When VNi6Al in P4/mmm is calculated with r2SCAN, the mass density is 8.21 g/cc, the decomposition energy (negative if stable) is -10 meV/atom, the cohesive energy Ec is 4.87 eV per atom and the Fermi-level density of states is 0.15 per eV per atom. When Hf4Rh3B3 in Pm-3m is calculated with r2SCAN, the mass density is 11.84 g/cc, the decomposition energy (negative if stable) is 295 meV/atom, the cohesive energy Ec is 6.74 eV per atom and the Fermi-level density of states is 0.56 per eV per atom. We ran r2SCAN+rVV10 on RbOH in Cmc21 and found that its mass density is 3.73 g/cc, its decomposition energy (negative if stable) is -195 meV/atom and its cohesive energy Ec is 3.46 eV per atom. As measured, RbOH (P21/m) has a density of 3.203 g/cm³ (284 K). We ran r2SCAN+rVV10 on laitakarite (Bi4Se3) and found that its mass density is 8.30 g/cc, its decomposition energy (negative if stable) is 5 meV/atom, its cohesive energy Ec is 2.92 eV per atom and its Fermi-level density of states is 0.04 per eV per atom. We ran PBE on perovskite-type GdRh3B and found that its mass density is 10.56 g/cc, its cohesive energy Ec is 6.17 eV per atom and its Fermi-level density of states is 0.85 per eV per atom. We ran PBEsol on Ti5ZnSb3 in P63/mcm and found that its mass density is 7.17 g/cc and its Fermi-level density of states is 0.53 per eV per atom. We ran r2SCAN on sodium antimonate (NaSbO3) in Im-3 and found that its mass density is 5.59 g/cc, its decomposition energy (negative if stable) is 64 meV/atom and its cohesive energy Ec is 4.15 eV per atom. Experiment gives NaSbO3 (brizziite, R-3) a density of 4.95 g/cm³ (calculated from X-ray cell). We ran r2SCAN+rVV10 on Cs2AgCuF8 in Immm and found that its mass density is 4.82 g/cc, its decomposition energy (negative if stable) is 36 meV/atom and its cohesive energy Ec is 3.40 eV per atom. We ran PBE on ScFe2Rh5 in P4/mmm and found that its mass density is 9.85 g/cc, its decomposition energy (negative if stable) is 10 meV/atom, its cohesive energy Ec is 5.65 eV per atom and its Fermi-level density of states is 1.03 per eV per atom. We ran r2SCAN on SmFeN2 in P3121 and found that its mass density is 7.01 g/cc and its decomposition energy (negative if stable) is 13 meV/atom. We ran r2SCAN+U on Cs2Co2O5 in C2/m and found that its mass density is 4.97 g/cc and its decomposition energy (negative if stable) is 138 meV/atom. We ran r2SCAN on Ti3Ta2Ge3 in P63/mcm and found that its mass density is 9.01 g/cc, its decomposition energy (negative if stable) is 25 meV/atom, its cohesive energy Ec is 5.78 eV per atom and its Fermi-level density of states is 0.65 per eV per atom. When AsTe in P21/c is calculated with vdW-DF-cx, the mass density is 6.40 g/cc, the decomposition energy (negative if stable) is 80 meV/atom and the Fermi-level density of states is 0.40 per eV per atom. We ran r2SCAN on KNaMnI4 in I-4 and found that its mass density is 2.91 g/cc, its decomposition energy (negative if stable) is 64 meV/atom and its cohesive energy Ec is 2.66 eV per atom. When MnSn2Te3 in P4/nmm is calculated with r2SCAN+rVV10, the mass density is 5.90 g/cc, the decomposition energy (negative if stable) is 27 meV/atom and the cohesive energy Ec is 3.33 eV per atom. When NaLa2Ir in P4/mmm (non-spin-polarized) is calculated with r2SCAN, the mass density is 6.29 g/cc, the cohesive energy Ec is 4.37 eV per atom and the Fermi-level density of states is 0.97 per eV per atom. We ran PBE on CuCrP2Se6 in R3 and found that its mass density is 4.05 g/cc, its decomposition energy (negative if stable) is -9 meV/atom and its cohesive energy Ec is 3.27 eV per atom. We ran r2SCAN on Bi2Th3O7Se2 in P-3m1 and found that its mass density is 9.03 g/cc, its decomposition energy (negative if stable) is 23 meV/atom and its cohesive energy Ec is 6.32 eV per atom. When cubic perovskite cesium magnesium fluoride is calculated with r2SCAN, the mass density is 4.82 g/cc, the decomposition energy (negative if stable) is 48 meV/atom and the cohesive energy Ec is 4.46 eV per atom. We ran r2SCAN+rVV10 on PdPt2Cl6 in P-1 and found that its mass density is 5.77 g/cc, its decomposition energy (negative if stable) is 15 meV/atom and its cohesive energy Ec is 3.36 eV per atom. We ran r2SCAN on InTaO3 in Fd-3m and found that its mass density is 7.71 g/cc, its decomposition energy (negative if stable) is 58 meV/atom, its cohesive energy Ec is 6.21 eV per atom and its Fermi-level density of states is 0.05 per eV per atom. When Li2HgGeSe4 in Pc is calculated with r2SCAN, the mass density is 4.99 g/cc, the decomposition energy (negative if stable) is -5 meV/atom and the cohesive energy Ec is 2.96 eV per atom. In the lab, Li2HgGeSe4 (orthorhombic, Pmn21) shows a density of 5.119 g/cm³ (calculated from X-ray cell). When AcSeF in P4/nmm is calculated with r2SCAN+rVV10, the mass density is 8.04 g/cc and the cohesive energy Ec is 5.91 eV per atom. We ran r2SCAN on MgCo2Ni2Ga3 in P4/nmm and found that its mass density is 8.00 g/cc, its cohesive energy Ec is 3.86 eV per atom and its Fermi-level density of states is 0.37 per eV per atom.